DFT results

When GaSb (F-43m) is measured, the band gap is 0.67 eV (298 K). When GaSb [P42/mnm] is calculated with HSE06 hybrid DFT, the calculated bandgap is 0.7 eV.
We ran LAK on monoclinic Pd2WHfZr4Si8 [Cm, #8] and found that its calculated bandgap is 0.0 eV.
When the (001) face of tetragonal Pt2Ru [I4/mmm, #139] (5.8 Å thick) is calculated with HSE06 hybrid DFT, the calculated bandgap is 0.0 eV.
We ran HSEsol on the (10-10) surface of Zr2VCo3 [P63/mmc] (13.0 Å film) and found that its calculated bandgap is 0.0 eV.
When the (001) face of orthorhombic Ga2AuBa [Cmcm, #63] (14.4 Å thick) is calculated with r2SCAN meta-GGA, the calculated bandgap is 0.0 eV.
When tetragonal MnUBa2S4O2 [I4/mmm, #139] is calculated with r2SCANh (remark: doubtful), the calculated bandgap is 1.3 eV.
When a (110) film of Zr2PdAl (about 11 Å thick, with Ga for the outermost Al) is calculated with HISS, the calculated bandgap is 0.0 eV.
We ran HISS on the (001) face of orthorhombic TlHg2WF6 [Immm, #71] (9.7 Å thick) and found that its calculated bandgap is 0.0 eV.